{"compound": "Ba₂SnGeN", "space_group": "P2₁/m", "method": "r²SCAN+rVV10", "mean Bader basin volume (Ba) [Å³]": 28.9, "mean Bader basin volume (Sn) [Å³]": 42.8, "mean Bader basin volume (Ge) [Å³]": 24.5, "mean Bader basin volume (N) [Å³]": 18.9}
{"compound": "Sr2OIBr", "space_group": "C2/m", "method": "r²SCAN+rVV10", "mean Bader basin volume (Sr) [Å³]": 19.6, "mean Bader basin volume (O) [Å³]": 19.2, "mean Bader basin volume (I) [Å³]": 53.6, "mean Bader basin volume (Br) [Å³]": 44.1}
{"compound": "La₃BiNTe", "space_group": "P2₁/m", "method": "r²SCAN+rVV10", "mean Bader basin volume (La) [Å³]": 27.6, "mean Bader basin volume (Bi) [Å³]": 53.5, "mean Bader basin volume (N) [Å³]": 17.4, "mean Bader basin volume (Te) [Å³]": 47.6}
{"compound": "B₂Cl₄", "space_group": "Pbca", "method": "r²SCAN+rVV10", "mean Bader basin volume (B) [Å³]": 5.4, "mean Bader basin volume (Cl) [Å³]": 31.5}
{"compound": "BiCuTe2", "space_group": "P2/m", "method": "r²SCAN+rVV10", "mean Bader basin volume (Bi) [Å³]": 26.2, "mean Bader basin volume (Cu) [Å³]": 16.0, "mean Bader basin volume (Te) [Å³]": 37.7}
{"compound": "Hf₈Sb₂As", "space_group": "C2/m", "method": "r2SCAN", "mean Bader basin volume (Hf) [Å³]": 19.7, "mean Bader basin volume (Sb) [Å³]": 29.4, "mean Bader basin volume (As) [Å³]": 25.0}
{"compound": "SeS2", "space_group": "P1", "method": "r²SCAN+rVV10", "mean Bader basin volume (Se) [Å³]": 31.2, "mean Bader basin volume (S) [Å³]": 26.1}
{"compound": "Li4UF8", "space_group": "Pnma", "method": "r²SCAN+U", "mean Bader basin volume (Li) [Å³]": 2.9, "mean Bader basin volume (U) [Å³]": 15.4, "mean Bader basin volume (F) [Å³]": 14.2}
{"compound": "La₁₂ZnSi₅", "space_group": "Immm", "method": "r2SCAN", "mean Bader basin volume (La) [Å³]": 29.6, "mean Bader basin volume (Zn) [Å³]": 38.2, "mean Bader basin volume (Si) [Å³]": 29.8}
{"compound": "Ti₁₂GaSn₃", "space_group": "Pmmm", "method": "r2SCAN", "mean Bader basin volume (Ti) [Å³]": 14.4, "mean Bader basin volume (Ga) [Å³]": 24.1, "mean Bader basin volume (Sn) [Å³]": 28.4}
{"compound": "Rb2SrPuBr8", "space_group": "P-1", "method": "r²SCAN+U", "mean Bader basin volume (Rb) [Å³]": 29.7, "mean Bader basin volume (Sr) [Å³]": 20.7, "mean Bader basin volume (Pu) [Å³]": 19.4, "mean Bader basin volume (Br) [Å³]": 42.4}
{"compound": "Hf2Zn3In", "space_group": "Fmmm", "method": "r2SCAN", "mean Bader basin volume (Hf) [Å³]": 16.4, "mean Bader basin volume (Zn) [Å³]": 17.1, "mean Bader basin volume (In) [Å³]": 22.5}